Computed values

formula; symmetry; case; functional; remark; surface formation energy [J/m^2]
(101) Li₁₂Al₁₃O₂₆ surface; P1, No. 1; -; r2SCAN; -; 1.27
(100) Zn₂Be₈Se₇S₃ surface; P1, No. 1; -; r²SCAN+rVV10; -; 0.62
(001) Ti₂CuO surface; P4/nmm, No. 129; -; r2SCAN; -; 0.90
(111̄) Ba₇Bi₂Te₄ surface; P1, No. 1; -; r²SCAN+rVV10; -; 0.49
(111) ScPt₂Zn surface; Fm3̄m, No. 225; -; r2SCAN; perhaps lowered by a distortion; 1.49
(112) SrCu₂Si₂ surface; I4/mmm, No. 139; -; PBEsol; -; 1.15
(131) SO₂F₂ surface; Fmm2, No. 42; -; r²SCAN+rVV10; -; 0.12
(112̄2) Hf₃V₂Si₃ surface; P6₃/mcm, No. 193; -; r2SCAN; -; 2.31
TiBeSi; Pnma; (101) surface; r2SCAN; -; 2.13
Li3Ta8Ir8Al3Sn3Ge2; R3m; (0001) surface; r2SCAN; may be polar; 2.04
(112) double perovskite La₂MgTiO₆ surface; -; -; r2SCAN; perhaps lowered by a distortion; 1.21
SrIr2As2; I4/mmm; (001) surface; r2SCAN; -; 0.63